{"formula": "amorphous oxide of In and Zn in the atomic ratio 5:1", "case": "O atom (bonded to 2 In and 1 Zn at 1.93 to 2.13 Å), pristine, quenched model 5", "xc": "r2SCAN", "remark": "such values missed their lab check; a learned potential made the glass", "¹⁷O quadrupolar coupling constant C_Q [MHz]": 5.16, "ηQ": 0.38}
{"formula": "α-quartz SiO2", "case": "S_O-B_Si associate, charge +2, spin 1/2, about C1 symmetry, nucleus: O with 2 Si at 1.60 to 1.65 Å, 2.97 Å from the atom with the most spin", "xc": "r²SCAN on HSE06 geometries", "¹⁷O quadrupole coupling constant [MHz]": -5.39, "Voronoi atomic spin population ρ [electrons]": 0.015}
{"formula": "wurtzite GaN", "sg": "P63mc", "case": "interstitial Mo, charge +3, spin 3/2, about Cs symmetry, nucleus: Mo with 6 N at 2.04 to 2.45 Å and 5 Ga at 2.44 to 2.69 Å, part of the defect and with the most spin", "xc": "DD-PBE0 on HSE06 geometries", "remark": "not checked against measurements", "⁹⁵Mo quadrupolar coupling constant CQ [MHz]": 0.92}
{"formula": "*Ni(PF3)3 → *Ni(PF3)2 + *PF3 on the Al-terminated (100) facet of NiAl", "xc": "harmonic transition-state theory on optB88-vdW//rev-vdW-DF2", "remark": "the same calculation in rev-vdW-DF2 missed its lab check on barriers; only an estimate, as no saddle converged", "base-10 logarithm of the forward reaction rate constant in s⁻¹ at 200 °C": 7.4, "base-10 logarithm of the forward reaction rate constant in s⁻¹ at 300 °C": 8.6, "base-10 logarithm of the forward reaction rate constant in s⁻¹ at 400 °C": 9.4, "lg(k_rev/s⁻¹) at 300 °C, site-normalised, unit coverages": -12.4}
{"formula": "planar-constrained hexagonal h-GaN with 12.5% of the cations replaced by Sr and 12.5% by Zr", "case": "relaxed lattice parameters and positions (zero stress), one Ga36Sr6Zr6N48 SQS, no configurational averaging", "xc": "r²SCAN+rVV10", "average volume per cation [Å^3]": 25.05, "c-to-a ratio": 1.373}
{"formula": "beta-Si3N4", "sg": "P63/m", "case": "Rh_Si, q = -1, S = 1, approximate C1 symmetry", "xc": "r²SCAN on HSE06 geometries", "summed spin population Σρ(N) [electrons]": 0.67, "summed spin population Σρ(Rh) [electrons]": 1.22, "summed spin population Σρ(Si) [electrons]": 0.11}
{"formula": "Cl in place of Al at the NiAl(110)/2L graphene coincidence interface", "case": "1 solute per 1.04 nm², 9:20 surface-cell coincidence, twist 30°, graphene strain 0.8% and -1.2%", "xc": "rev-vdW-DF2", "remark": "not checked against measurements; an idealized interface, with no sites tried inside the graphene; the solute relaxes over 1 Å off that site", "energy of the solute at its most stable segregation site minus that on a substitutional site in bulk NiAl [eV]": -2.86}
{"formula": "a-La2Si2O7", "case": "one H2O molecule, one amorphous cell, at the diffusion path's bottleneck, nearest atom 1.57 Å from its center in the gas-free matrix, minimum penetrant–matrix distance H–O 1.39 Å", "xc": "transition-state theory on r²SCAN+rVV10", "remark": "not checked against measurements; a learned potential made the glass; bonds of the glass change; for the intact gas, which may also react with the glass; what the saddle joins is unconfirmed; the barrier is only a lower bound for its path; a lower path may be missing; uncertain by an order of magnitude or more; a real film may be far more permeable", "decimal logarithm of the permeability P (mol m⁻¹ s⁻¹ Pa⁻¹) of that simulation cell in the dilute-gas limit at 200 °C": -24.2, "decimal logarithm of the permeability P (mol m⁻¹ s⁻¹ Pa⁻¹) of that simulation cell in the dilute-gas limit at 400 °C": -21.8, "decimal logarithm of the permeability P (mol m⁻¹ s⁻¹ Pa⁻¹) of that simulation cell in the dilute-gas limit at 900 °C": -19.2}
{"formula": "reaction AlI* → Al* + I* on Al-terminated D023-ZrAl3(110)", "xc": "RPBE//rev-vdW-DF2", "intrinsic activation energy of the surface step, from the adsorbed reactant [eV]": 0.25, "ETS − E(gas-phase reactant) [eV]": -1.44}
{"formula": "threefold-coordinated As with a dangling bond, bonded to one As, one Ga and one In, near the interface of Al2O3 on the As-terminated In0.5Ga0.5As(001) surface", "case": "1.4 Å into the In0.5Ga0.5As from interface 2, the lower As-terminated (001) face of In0.5Ga0.5As against Al2O3, total charge 0, reaction: among the atoms of As• + H2S, a step that forms As-S", "xc": "LC-ωPBE", "remark": "one path at one site in one model; a more direct path may be much lower; the start was held apart, and is no minimum; a doubtful saddle; no saddle lies above both ends; not checked against measurements", "barrier for the forward reaction [eV]": 0.00}
{"formula": "Ti_1 on monolayer MoSe2", "xc": "PBEsol", "remark": "the same calculation in r2SCAN+rVV10 missed its lab check on metal adatoms; a closer site of lower spin may have been missed", "adatom adsorption energy, E_ads = E(slab+atom) − E(slab) − E(atom) [eV]": -2.500}
{"formula": "cubic BN", "case": "Va_N-Be_B associate, charge -1, spin 1/2, about Cs symmetry, nucleus: N with 4 B at 1.54 to 1.57 Å, 4.08 Å from the atom with the most spin, mean of 2 alike", "xc": "HSE06", "principal component of A(¹⁴N) with the smallest absolute value [MHz]": 8.82, "intermediate-magnitude principal value of the ¹⁴N hyperfine tensor [MHz]": 8.91, "¹⁴N HFC tensor principal value of greatest magnitude [MHz]": 12.2, "core contribution to A_iso(¹⁴N) [MHz]": -0.75}
{"formula": "β-Ga2O3", "case": "Ca_Ga-Al_Ga associate, charge 0, spin 1/2, on the Ga site with 6 O at a mean 2.00 Å and the Ga site with 6 O at a mean 2.00 Å, about C1 symmetry, nucleus: Ga with 4 O at 1.79 to 1.88 Å, 3.37 Å from the atom with the most spin", "xc": "r²SCAN on HSE06 geometries", "remark": "the isotropic part lacks core polarization; in a test radical the isotropic part was over 25% off the all-electron value", "isotropic hf interaction constant a of ⁶⁹Ga [MHz]": -13.5, "anisotropic part (A∥ − a_iso)/2 of the ⁶⁹Ga hyperfine interaction [MHz]": 0.57}
{"formula": "MgZnO2:H (space group Pmc2₁) with H substituting 3.12% of O, [H_O] = 1.3×10²¹ cm⁻³", "case": "ordered alloy, periodic array of neutral dopants, site beside 2 Mg and 2 Zn, at the undoped r2SCAN lattice, site symmetry m", "xc": "r2SCAN", "remark": "the same calculation in HSE06 missed its lab check; another form is close in energy, and other methods may prefer it", "relative shift in the optical (conductivity) effective mass caused by the spin–orbit interaction (undoped host, rigid-band model, matched electron concentration) [%]": 0.0}
{"formula": "monoclinic ZrO2", "sg": "P21/c", "case": "Va_O-Nb_Zr associate, charge -2, spin 1/2, on the O site with 4 Zr at a mean 2.21 Å, about C1 symmetry, nucleus: Nb with 6 O at 2.07 to 2.36 Å, part of the defect and with the most spin", "xc": "HSE06", "remark": "not checked against measurements", "⁹³Nb NQCC [MHz]": -19.6, "quadrupolar asymmetry parameter ηQ": 0.87}
{"formula": "the reaction Pt(CH3)2(CO)2* → Pt(CH2)(CH3)(CO)2* + H* on Pt(111)", "xc": "rev-vdW-DF2", "C-H separation at the saddle point for the dissociating bond [Å]": 1.53, "magnitude of the imaginary frequency at the transition state in the rigid-slab approximation [cm^-1]": 766, "net Bader charge of the adsorbate at the transition state [e]": 0.01, "zero-point energy correction to the forward activation energy [eV]": -0.16}
{"formula": "the reaction Rh(CH2CHCHCH2)(Cp)* + O* → Rh(CH2CHCCH2)(Cp)* + OH* on Rh(111) precovered with 10.2 O per nm²", "case": "1.57 nm² cell", "xc": "harmonic transition-state theory on optB88-vdW//rev-vdW-DF2", "remark": "the same calculation in rev-vdW-DF2 missed its lab check on clean surfaces' barriers; an adsorbate's ring lies on the surface, and has nearly left its metal; the barrier may be too high, as the path starts above the reactants' lowest state; may be too fast, as any rise to the separated fragments isn't counted", "log10 of the forward rate constant in s⁻¹ at 200 °C, per site at unit coverages": -4.5, "log10 of the forward rate constant in s⁻¹ at 300 °C, per site at unit coverages": -1.3, "log10 of the forward rate constant in s⁻¹ at 400 °C, per site at unit coverages": 1.0}
{"formula": "amorphous oxide of In and Ga in the atomic ratio 1:5", "case": "Ga atom (bonded to 4 O; 3.41 Å from the defect) at an O vacancy holding one H (charge -1; as H on metal; the missing O was bonded to 1 In and 2 Ga; nearest metals Ga at 1.8 Å, In at 2.1 Å, Ga at 2.1 Å, Ga at 3.4 Å and Ga at 3.6 Å)", "xc": "LAK on r²SCAN geometries", "remark": "such values missed their lab check; a learned potential made the glass; metals trap two of the electrons, and in HSE06 such forms are almost never as stable as charge +1", "⁷¹Ga C_Q [MHz]": -21.5}
{"formula": "cuprite Cu2O", "case": "Cl_O-Cl_O associate, charge 0, atom: O with 4 Cu at 1.81 to 2.03 Å, 2.0 Å from the defect", "xc": "PBEsol ΔSCF on r²SCAN geometries", "remark": "such values missed their lab check; less sure, as charge may have moved towards the hole", "change in oxygen 1s binding energy from its perfect-crystal value [eV]": -0.57}
{"formula": "amorphous oxide with a metal composition of In:Ga:Zn = 3:1:2", "case": "Zn atom (bonded to 4 O; 2.83 Å from the defect) at interstitial H (charge +1; as a hydroxyl; nearest metals Zn at 2.4 Å, Zn at 2.5 Å, Zn at 2.7 Å, Zn at 2.8 Å and Ga at 3.1 Å)", "xc": "r2SCAN", "remark": "such values missed their lab check; a learned potential made the glass", "⁶⁷Zn quadrupolar coupling constant C_Q [MHz]": -14.1, "ηQ": 0.81}
{"formula": "wet-etch reaction in which liquid water breaks the Si-Si bond of silicon modeled as a Si(OH)3-SiH2F cluster", "case": "pure water, 3 explicit water molecules added, via the associative pathway", "xc": "r²SCAN-D4/SMD//B3LYP-D4", "remark": "this method missed its lab check; the change with temperature is unreliable", "lg(k/s⁻¹) per bond from Eyring theory in pure H2O at 80 °C": -2.3, "lg(k/s⁻¹) per bond from Eyring theory in pure H2O at 160 °C": -1.3}
{"formula": "initially clean buckled-dimer Si(100)-p(2×2) with 13.5 F atoms added per nm²", "case": "one impact of a neutral 50 eV Ar atom, incident at 55° from the normal, on a line that passes 1.98 Å from F 1.0 Å above the top and 0.81 Å from F 0.9 Å above the top, slab at 0 K", "xc": "r²SCAN molecular dynamics", "remark": "not checked against measurements; the slab is thin for this impact; one trajectory, not a mean", "number of slab bonds broken and not re-formed between the remaining atoms after relaxation": 5, "newly formed bond count in the slab among the atoms that remain, after relaxation": 4}
{"formula": "reaction Ti(N(CH3)2)2Cl2* → Ti(N(CH3)2)Cl2* + N(CH3)2* on Al-terminated Al3Ti(110) precovered with 2.9 N(CH3)2 per nm²", "case": "lateral cell area: 1.4 nm²", "xc": "r²SCAN+rVV10//rev-vdW-DF2", "remark": "the same calculation in rev-vdW-DF2 missed its lab check on clean surfaces' barriers; may include the slab's own magnetism; the layer rearranges into a higher form than its reference, and a lower one may exist", "ETS − E(gas-phase reactant) [eV]": 0.22, "ΔΔE_TS (covered − clean, each vs. gas phase) [eV]": 1.83}
{"formula": "bare monoclinic HfO2(-111)", "case": "N atom (in C8H24N4Ta; bonded to 2 C and Ta, and to Hf of the surface; one of 2 alike) of the adsorbed product of the step Ta(NMe2)5 → Ta(NMe2)4* + NMe2*, coverage 0.76 per nm²", "xc": "HSE06 ΔSCF on r²SCAN+rVV10 geometries", "remark": "not checked against measurements; the product may have lower forms", "shift of the N 1s binding energy relative to N bonded to 2 C and Ta in gaseous Ta(NMe2)5, mean over 5 alike atoms [eV]": 0.64}